First-principles data

Crystal, Space group, System, Functional, Quadrupole coupling eQVzz/h of ⁶⁹Ga [MHz], Net spin on the atom (in its Voronoi cell) [electrons]
InGaZnO₄ (IGZO), "P2/m, No. 10", "Mn at the Ga position, Ga and Zn ordered in rows, charge +1, spin 3/2, about Cs symmetry, nucleus: Ga with 4 O at 1.88 to 1.90 Å, 3.15 Å from the atom with the most spin", DD-PBE0 on HSE06 geometries, -9.02, 0.005